Heusler ZrNi2Ga by HSE06 => calculated band-gap energy 0.00 eV; vs experiment: band gap = 0 eV (L2_1 Heusler, a metal, no gap)
Sc4Pt2AgZn (R-3m, #166), neutral zinc vacancy (V_Zn), 32-site supercell by HSE06 => near-Fermi-level density of states (DOS, window half-width ≈ 0.4 eV) 0.492 states/eV per atom
SrRh2O6 (P-31m), (11-20) surface, 7.8 Å film by r2SCAN => calculated band-gap energy 0.00 eV
LaRh3In4 (Im-3m) by SevenNet-l3i5 (machine-learned potential) (remark: doubtful: the cell and its end members may not have kept one structure) => enthalpy of mixing ΔH_mix from the Pm-3m end members RhIn and LaIn 342.4 meV per atom
CuMnZrS4 (Imma, #74), neutral antisite manganese on the zirconium sublattice (Mn_Zr), 28-site supercell by GAM => near-Fermi-level density of states (DOS, window half-width ≈ 0.4 eV) 0.362 states/eV per atom, near-EF spin polarization 89.96 %, net spin magnetization integrated over the cell 19 μ_B, highest spin magnetic moment among all atomic sites 4.028 μ_B
W2Rh3Zn (P4/mmm, #123), neutral antisite zinc on the rhodium sublattice (Zn_Rh) (next to 4 Rh, 4 W and 4 Zn), 24-site supercell by HSE06 => near-Fermi-level density of states (DOS, window half-width ≈ 0.4 eV) 0.373 states/eV per atom
Sc2Ti2Sn2O (I4/mmm, #139), neutral oxygen vacancy (V_O), relative to the pure elements, supercell of 35 atoms by BEEF-vdW (remark: doubtful: it includes the strain energy of another functional's geometry) => formation energy 5.21 eV
Bi2Sb2S3Te3, bismuth-site lead (Pb_Bi) in a sheet, 1/4 substitution by SCAN+rVV10 (remark: doubtful: it includes the strain energy of another functional's geometry) => substitution energy E_sub -0.08 eV
Ag2Zn8Ga (C2/m, #12) by r²SCAN+rVV10 => formation energy per atom 0.03 eV atom⁻¹
ordered Mg0.4Cd0.6Te (Cm, #8) by HSE06 => unit-cell edge length a 7.982 Å, unit-cell edge length b 23.07 Å, cell parameter along the c axis 4.618 Å
Ta3Mo2 (P4/mmm, #123), neutral molybdenum vacancy (V_Mo) (site 2 of 2), 40-site supercell by r²SCAN+D3(BJ) => near-Fermi-level density of states (DOS, window half-width ≈ 0.4 eV) 0.859 states/eV per atom
CoPt2O6 (P-31m), (10-10) surface, 13.2 Å film by HISS => net magnetic moment μ 0.56 μB/atom
Co2PtCu4Al3 (P3m1, #156), neutral antisite copper on the cobalt sublattice (Cu_Co) (11-fold site), relative to the pure elements, supercell of 30 atoms by optB88-vdW (remark: doubtful: it includes the strain energy of another functional's geometry) => formation energy -0.51 eV
SnSi5C2Ge4 (P1) by v2-sregTM => near-Fermi-level density of states (DOS, window half-width ≈ 0.4 eV) 0.216 states/eV per atom
ScV2B6 (P6/mmm, #191), neutral boron self-interstitial (B_i), 27-site supercell by MVS => near-Fermi-level density of states (DOS, window half-width ≈ 0.4 eV) 0.333 states/eV per atom
BaCuTeO6 (P312) by SevenNet-0 (machine-learned potential) => Hill-averaged shear modulus GH 29.27 GPa, E_VRH 77.96 GPa, c11 141.6 GPa, c12 76.52 GPa, c13 46.97 GPa, c33 95.99 GPa
Ti2TeSe6 (C2/m, #12), ultrathin sheet, 1-layer by r²SCAN+D3(BJ)+SOC => VBM depth below vacuum 5.52 eV
Y3RhSi3 (P-1), Pt substituting for Rh, 1 in 4 by r2SCAN => unit-cell edge length a 4.231 Å, unit-cell edge length b 5.687 Å, cell parameter along the c axis 12.88 Å, average distance from the dopant site to its 4 nearest neighbors 2.532 Å, atomic volume change ΔΩ/Ω0 0.085 %
Mg4Cd4S2AsTe5 (P2, #3), pair arrangement: intermediate by PET-OMat-S (machine-learned potential) => binding energy Eb of the defect pair (negative for attraction) 0.641 eV
BaCrO4 (Cmcm), (001) surface, 7.9 Å film by HSE06 => mean nearest-neighbour (NN) spacing 1.795 Å, film thickness (nucleus to nucleus) 6.536 Å, minimum nearest-neighbour distance 1.607 Å
Sr2SiO4 (Fddd, #70), (010)-oriented surface, d_slab = 7.6 Å by GW (G0W0@r²SCAN) => calculated band-gap energy 4.88 eV
Rh2PtIn (I4/mmm, #139) by HSE06 => near-Fermi-level density of states (DOS, window half-width ≈ 0.4 eV) 0.792 states/eV per atom
Au3Cu2 (C2/m, #12), (001)-oriented surface, d_slab = 13.4 Å by HSE03+SOC (remark: doubtful: it includes the strain energy of another functional's geometry) => surface energy σ 1.14 J m⁻²; vs experiment: Cu0.4Au0.6 (alloy): mean surface energy = 0.91 J/m² (1123 K)
YTi2Ir2, (100) film, about 8 Å thick (on the ordered crystal's own axes), with Rh for the outermost Ir by r2SCAN => calculated band-gap energy 0.00 eV